DFT results

B2GP-PLYP-D3(BJ)//ωB97X-D3(BJ) predicts that the gas-phase dissociative electron attachment e⁻ + As(OH)(OiPr)2 → As(OiPr)2 + OH⁻ (remark: not checked against measurements) has a thermochemical threshold at 0 K of 2.12 eV.

PBEsol ΔSCF on r2SCAN+rVV10 geometries gives a C atom (bonded to 3 H and C; one of 4 alike) of intact adsorbed Si(OEt)4 on uncovered (110) face of tungsten (at a coverage of 0.88/nm²) (remark: its lab check passed, but had no case like this; partly dissociated, with a bond stretched by over 18%; at best metastable, as a reacted form is lower) a C 1s core-level binding energy relative to EF (calibrated against one experimental peak) of 285.05 eV.

RPBE//rev-vdW-DF2 predicts that SiHCl3 adsorbed on Si-terminated Mo3Si(110) precovered with 16.3 O per nm² (slab cell with a surface area of 1.35 nm²) (remark: the same calculation in rev-vdW-DF2 missed its lab check on clean surfaces; the surface itself rearranges; the layer rearranges into a lower form than its reference; the search may have missed a lower arrangement of the layer; may include a further rebuilding of the surface; it binds differently on the clean surface) has a ΔΔE_ads vs. clean surface (positive = weaker binding) of 0.00 eV.

r2SCAN ΔSCF on r2SCAN+rVV10 geometries predicts that a surface Ga atom (bonded to 3 As, and to S of the adsorbate; 0.2 Å below the adsorbate-free surface's top heavy atom) beside the adsorbed product of the step H2S → SH* + H* (H2S dissociates at a bond to H) on bare GaAs(110) (coverage 0.74 per nm²) (remark: its lab check passed, but had no case like this; the product may have lower forms) has a Ga 2p3/2 BE shift from the substrate signal of -0.07 eV, a ΔBE_initial(Ga 2p3/2) vs. substrate peak of -0.37 eV and a final-state term of ΔEB(Ga 2p3/2) relative to the substrate peak of 0.30 eV.